First-principles data

Crystal & Symmetry & Case & Functional & Remark & Result \\
\hline
lone titanium adatom on suspended monolayer 1H-MoS$_2$ with a molybdenum monovacancy & - & - & r2SCAN+rVV10 & this method missed its lab check & adsorption energy at the most stable site, relative to the isolated atom (positive = bound) 12.65 eV; relative energy of the deepest site (zero: Ti atom in its bulk) -7.77 eV; energy relative to an adatom on the pristine sheet at its deepest site -10.20 eV \\
a-Ta$_2$O$_5$ with a surface OH coverage of 4.7 per nm² & - & reaction O-H* + Hf(OtBu)4 → O-Hf(OtBu)3* + tBuOH (Hf(OtBu)4 = tetrakis(tert-butoxo)hafnium), 1.27 nm² cell, gas at 10 Pa & transition-state theory on r2SCAN+rVV10 & this method missed its lab check on sticking probabilities; a higher saddle may lie on the way; a lower path may exist; crowded by its periodic images; one patch of a glass that a learned potential made; the slab has a lower form & lg(r$_{net}$ / s⁻¹) per site, competing pathways excluded, T = 150 °C 4.1; lg(r$_{net}$ / s⁻¹) per site, competing pathways excluded, T = 250 °C 4.0; lg(r$_{net}$ / s⁻¹) per site, competing pathways excluded, T = 350 °C 4.0; lg(r$_{net}$ / s⁻¹) per site, competing pathways excluded, T = 450 °C 4.0 \\
4H-carborundum & - & Ag on the Si site, 4H polytype, hexagonal (h) Si site, neutral, 3 unpaired electrons, averaged over directions & HSE06 (partly with r2SCAN force constants) + T-matrix and Boltzmann transport & the same calculation in r2SCAN missed its lab check; leaves out scattering by the defect's spin or reorientation; rough, as it's largely extrapolated to long waves; from a small supercell, whose images affect the defect strongly & κ$_L$ at 300 K with 1 × 10²¹ defects/cm³ 53.3 W/m-K \\
gas-phase reaction SiHMe(OEt)2 + NH3 → SiH(NH2)(OEt)2 + CH4 & - & - & ωB97M(2)//PBE0-D3(BJ) & - & ΔrH(298 K) -67.4 kJ mol⁻¹ \\
(OH + H)/Si(100)-(2×1) (one pair per dimer, all OH on one side of the row) & - & C atom (in C5H9N2, which has no bond to the surface; bonded to H and 2 N) of reacted 1,3-dimethylimidazol-2-ylidene (turned into C5H9N2 (with H from the slab, with no bond to the surface)), coverage 0.85 per nm² & r2SCAN ΔSCF on r2SCAN+rVV10 geometries & not checked against measurements; other products may be lower & initial-state part of the C 1s shift (relative to C bonded to 2 N in gaseous IMe) 3.08 eV \\
added W atom in a-Ta$_{50}$Si$_{20}$N$_{30}$ & - & relaxed from the largest voids, mean over sites & r²SCAN & a learned potential made the glass & net atomic charge of W from Bader analysis, saddle point of the easiest hop 0.18 e; Bader volume of W at the transition state of the easiest hop 17.0 Å^3; atomic magnetic moment of W at the saddle of the minimum-barrier hop 0.0 μB; d$_{NN}$(W) at the saddle point of the lowest-barrier hop 2.14 Å \\
the reaction Ru(EtCp)(dmpd)* + O* → Ru(CH3C(CH)CHC(CH2)CH3)(EtCp)* + OH* on Ru(10-15) & - & dmpd: 2,4-dimethylpentadienyl & harmonic transition-state theory on optB88-vdW//rev-vdW-DF2 & the same calculation in rev-vdW-DF2 missed its lab check on barriers; a lower minimum lies just before the saddle & log10 of the forward reaction rate per site in s⁻¹ at unit coverages and 200 °C 10.4; log10 of the forward reaction rate per site in s⁻¹ at unit coverages and 300 °C 10.7; log10 of the forward reaction rate per site in s⁻¹ at unit coverages and 400 °C 11.0 \\
GaN:Y (41.7 cat%), layered hexagonal structure with the layers fixed flat & - & stress-free, one quasi-random Ga28Y20N48 cell & r2SCAN+rVV10 & - & mean Ga charge state from Bader partitioning, positive for electron loss 1.60 e; mean Y charge state from Bader partitioning, positive for electron loss 1.99 e; mean N charge state from Bader partitioning, positive for electron loss -1.76 e \\
film of HfO$_2$ on SiO$_2$-covered Si(110) & - & Si dangling bond (backed by three Si, a centre of the Pb family) (charge 0; spin moment 1 μB; 0.9 Å into the Si from the Si/SiO2 interface at the channel's upper face; nearest its centre are Si at 0.0 Å, Si at 2.3 Å and Si at 2.3 Å) in a stack & PBEsol on HSE06 geometries & atoms' shifts narrowly missed their lab check; one small model of the interface & defect-induced Si 2p core-level binding-energy shift without final-state effects, for an individual atom 0.0 Å from the defect centre 0.36 eV; defect-induced Si 2p XPS binding energy shift in the initial-state approximation, averaged over the 2 atoms forming the lower-valued of 2 sets located 2.3 Å from the center of the defect -0.01 eV; initial-state Si 2p BE shift due to the defect for the atom with the higher of 2 distinct values 2.3 Å from its center 0.17 eV; defect-induced O 1s core-level binding-energy shift without final-state effects, for an individual atom 3.0 Å from the defect centre 0.22 eV; defect-induced O 1s core-level binding-energy shift without final-state effects, for an individual atom 3.2 Å from the defect centre -0.01 eV; defect-induced O 1s core-level binding-energy shift without final-state effects, for an individual atom 3.4 Å from the defect centre 0.02 eV \\
SiO$_2$ on (110) silicon & - & Si dangling bond (backed by three Si, a centre of the Pb family) near the interface, 1.0 Å into the Si from interface 1 & HSE & one site in one model; this method failed its lab check & vertical transition level relative to the Si valence band maximum, q = +1 → 0 0.34 eV; reorganization energy in the final charge state, q = +1 → 0 0.26 eV; vertical transition level relative to the Si valence band maximum, q = 0 → +1 -0.11 eV; reorganization energy in the final charge state, q = 0 → +1 0.18 eV; offset ΔQ of the potential energy minima in the configuration coordinate diagram, +1/0 2.3 amu^½ Å \\
gaseous CF3CH=CF2 & - & name: 1,1,3,3,3-pentafluoropropene & binary-encounter-Bethe (BEB) theory on Hartree-Fock orbitals with an ωB97M-V threshold & not checked against measurements & σ$_{ion}$ (total, electron impact, 100 eV) 9.02 Å²; σ$_{ion}$ (total, electron impact, 200 eV) 8.40 Å²; σ$_{ion}$ (total, electron impact, 500 eV) 5.61 Å²; σ$_{ion}$ (total, electron impact, 1000 eV) 3.59 Å² \\
rutile TiO2 & P42/mnm & Sn on Ti's site & HSE & not converged with the cell's size; a charge may not be stable & ZPL (e⁻ capture at q = +1) 3.24 eV; structural relaxation energy after a defect of charge +1 captures an electron 1.25 eV; mean energy of the phonons coupled to electron capture by a center of charge +1 58 meV; lower bound on the Huang–Rhys factor S for electron capture in charge state +1 21.3; classical nonradiative multiphonon (NMP) barrier for electron capture in charge state +1 0.80 eV; PL band maximum ħω_max for radiative capture of a CBM electron in charge state +1 2.00 eV \\
zinc-blende SiGe & F-43m & interstitial W, an ordered alloy, charge 0 & r²SCAN & such values missed their lab check; one k-point can split like atoms by about 0.3 eV; the frozen core may make Si's shifts 10 to 20% too large & initial-state shift in Si 2p core-electron binding energy (ΔCEBE) from its perfect-crystal value, for a single atom 2.4 Å from the defect center 0.19 eV; initial-state E$_B$(defective) − E$_B$(pristine) for Si 2p, averaged over 3 atoms 2.5 Å from the defect center 0.21 eV; initial-state E$_B$(defective) − E$_B$(pristine) for Si 2p, averaged over 9 atoms 4.6 Å from the defect center 0.05 eV \\
amorphous 1:3:2 indium-gallium-zinc oxide & - & Ga atom (bonded to 4 O; 2.87 Å from the defect) at interstitial H (charge +1; as a hydroxyl; nearest metals Zn at 2.4 Å, In at 2.5 Å, In at 2.8 Å, Ga at 2.9 Å and Zn at 2.9 Å) & r²SCAN & not checked against measurements; a learned potential made the glass; without the cell's charged background, about 0.2 eV higher per unit of positive charge; with the core hole its sign may differ & initial-state gallium 1s core-electron binding energy minus its mean value in the film without defects 0.47 eV; Ga 1s BE shift (initial state only, same atom, defective minus pristine) 0.06 eV \\
tetragonal perovskite barium metatitanate & - & interstitial As atom & r²SCAN & the perfect host is probably unstable at 0 K & arsenic Bader net charge at a total defect charge of +5 2.51 e; arsenic Bader net charge at a total defect charge of +4 2.08 e; arsenic Bader net charge at a total defect charge of +3 1.67 e; arsenic Bader net charge at a total defect charge of -1 -0.16 e \\
the gas-phase dissociation MoCp2Cl → MoCpCl + Cp & - & - & r2SCAN-D4//ωB97X-D3(BJ) & not checked against measurements & bond dissociation energy at 0 K 3.42 eV \\